{"formula": "trigonal VZrS₂Se₂", "sg": "P3̄m1, trigonal", "xc": "DFT (PBEsol)", "density of states within about 0.4 eV of the Fermi level [states/eV per atom]": 0.459, "spin polarisation near the Fermi level [%]": 55.26, "largest spin moment on one atom [μB]": 1.081}
{"formula": "orthorhombic Ti₂RuCoSi₂", "sg": "Pmn2₁, orthorhombic", "case": "(100) slab, 7.6 Å thick layer", "xc": "r2SCAN meta-GGA", "work function [eV]": 4.4}
{"formula": "HfVS₂Se₂", "case": "ultrathin sheet", "xc": "HSE03", "calculated band gap [eV]": 0.0}
{"formula": "YBCO-124 (Ba2YCu4O8)", "case": "Co substituting for Cu (site 1 of 2), 25% Co", "xc": "DFT (PBEsol)", "remark": "doubtful", "net spin moment of the cell [μB]": 1.998, "largest spin moment on one atom [μB]": 1.527}
{"formula": "hexagonal Au₂Sb", "sg": "P6₃/mmc, hexagonal", "case": "(112̄0) slab, 4.2 Å thick layer", "xc": "rev-vdW-DF2", "remark": "doubtful", "density of states within about 0.2 eV of the Fermi level [states/eV per atom]": 0.605}
{"formula": "tetragonal Hf₄O₅", "sg": "I4/m, tetragonal", "xc": "mBEEF", "remark": "doubtful: it includes the strain energy of another functional's geometry", "formation energy [eV per atom]": -2.7}
{"formula": "hexagonal PtPd₃", "sg": "P6̄m2, hexagonal", "xc": "HSE06 hybrid DFT", "calculated band gap [eV]": 0.0}
{"formula": "orthorhombic MgZn₂O₃", "sg": "Pmn2₁, orthorhombic", "case": "(100) slab, 9.7 Å thick layer", "xc": "DFT-LDA", "remark": "doubtful: it includes the strain energy of another functional's geometry", "surface energy [J/m²]": 1.3}
{"formula": "cubic K₄AuCl₃", "sg": "Pm3̄m, cubic", "case": "substitutional Te on the Cl site (TeCl), 1/12 substitution", "xc": "optB86b-vdW", "net spin moment of the cell [μB]": 0.999, "largest spin moment on one atom [μB]": 0.399}
{"formula": "orthorhombic CaTi₂O₄", "sg": "Cmcm, orthorhombic", "case": "substitutional Ga on the Ti site (GaTi), 1/12 substitution", "xc": "r2SCAN meta-GGA", "substitution energy [eV]": 3.2}
{"formula": "trigonal Pt₃GeBi₅", "sg": "P31m, trigonal", "case": "(101̄0) slab, 22.7 Å thick layer", "xc": "HSE12", "density of states within about 0.2 eV of the Fermi level [states/eV per atom]": 0.320}
{"formula": "monoclinic La₂Mn₂CGe₂", "sg": "C2/m, monoclinic", "case": "(010) slab, 10.2 Å thick layer", "xc": "HSE06 hybrid DFT", "calculated band gap [eV]": 0.0}
{"formula": "IrCu₃Al₆", "case": "film, in (112̄0) orientation,, ≈8 Å thick, Al → Ga substitution at the outermost Al sites", "xc": "DFT-LDA", "density of states within about 0.2 eV of the Fermi level [states/eV per atom]": 0.268}
{"formula": "triclinic CsGaCl₃", "sg": "P1̄, triclinic", "case": "(010) slab, 19.9 Å thick layer", "xc": "HISS+SOC", "calculated smallest direct gap [eV]": 5.558}
{"formula": "trigonal Cd₄Zn₄S₅Te₃", "sg": "P3m1, trigonal", "case": "substitutional Cl on the S site (ClS) (site 5 of 5), 1/15 substitution", "xc": "r2SCAN meta-GGA", "lattice constant a [Å]": 4.219, "lattice constant c [Å]": 27.32, "mean distance from the doped site to its 4 nearest neighbours [Å]": 2.949, "change in volume per atom [%]": 2.059}
{"formula": "orthorhombic Ni₃Cu₂Ga", "sg": "Cmmm, orthorhombic", "xc": "BEEF-vdW", "density of states within about 0.2 eV of the Fermi level [states/eV per atom]": 0.542}
{"formula": "orthorhombic Sr₂Au₂Al", "sg": "Fdd2, orthorhombic", "xc": "HSEsol", "density of states within about 0.2 eV of the Fermi level [states/eV per atom]": 0.547}
{"formula": "Ga5AlAs3Sb3", "sg": "Cm", "xc": "HSE06 hybrid DFT", "calculated widest gap near the Fermi level [eV]": 0.980, "calculated gap between filled and empty levels [eV]": 0.980}
{"formula": "orthorhombic Hf₃InN", "sg": "Cmcm, orthorhombic", "case": "substitutional Pb on the In site (PbIn), 1/6 substitution", "xc": "r2SCAN meta-GGA", "density of states within about 0.4 eV of the Fermi level [states/eV per atom]": 0.453}
{"formula": "tetragonal CdSn₂Te₃", "sg": "I4/mmm, tetragonal", "case": "(100) slab, 4.4 Å thick layer", "xc": "DFT (PBEsol)", "surface energy [J/m²]": 0.2}
{"formula": "orthorhombic Sc₂Hf₃ZrAl₆", "sg": "Imm2, orthorhombic", "xc": "PET-OMAD-S (machine-learned potential)", "volume [Å³ per atom]": 19}
{"formula": "AgSb3", "sg": "R-3m", "case": "(10-10) surface, 12.1 Å film", "xc": "HSE06 hybrid DFT", "density of states within about 0.2 eV of the Fermi level [states/eV per atom]": 0.269}
{"formula": "hexagonal Ba₃SnN", "sg": "P6₃/mmc, hexagonal", "case": "neutral vacancy on the Sn sublattice (VSn), simulation box of 30 atoms", "xc": "optPBE-vdW", "density of states within about 0.4 eV of the Fermi level [states/eV per atom]": 0.707}
{"formula": "tetragonal ZrPd₉Sb₂", "sg": "P4/mmm, tetragonal", "case": "neutral O in an interstitial position (Oᵢ), simulation box of 24 atoms", "xc": "r2SCAN meta-GGA", "density of states within about 0.4 eV of the Fermi level [states/eV per atom]": 0.409}